Formula & System & Functional & Remark & Result \\
\hline
bare W(110) slab & reaction SiH(NMe2)3 → SiH(NMe2)2* + NMe2* (SiH(NMe2)3 = tris(dimethylamino)silane) at a full inhibitor layer of butanethiol (bound by BuSH → C4H9S* + ½ H2; 6.1 per nm²), lateral cell area 1.48 nm², under 10 Pa of gas & transition-state theory on optB88-vdW//r²SCAN+rVV10 & not checked against measurements; from a constrained structure, not a true saddle; the final products' energy is unknown; with estimated vibrations & log10 of the net rate per site in s⁻¹, ignoring competing reactions (150 °C) -115.0; log10 of the net rate per site in s⁻¹, ignoring competing reactions (250 °C) -93.8; log10 of the net rate per site in s⁻¹, ignoring competing reactions (350 °C) -79.4 \\
Si(100) (2×1) reconstructed surface with every dimer atom capped by one H & reaction Si-H* + MoO2(acac)2 → Si-MoO2(acac)* + Hacac (MoO2(acac)2 = bis(acetylacetonato)dioxomolybdenum), lateral cell area 2.36 nm², under 10 Pa of gas & transition-state theory on r²SCAN+rVV10 & this method missed its lab check on sticking probabilities; with estimated vibrations & log10 of the net rate per site in s⁻¹, ignoring competing reactions (150 °C) -18.5; log10 of the net rate per site in s⁻¹, ignoring competing reactions (250 °C) -15.5; log10 of the net rate per site in s⁻¹, ignoring competing reactions (350 °C) -13.4; log10 of the net rate per site in s⁻¹, ignoring competing reactions (450 °C) -11.8 \\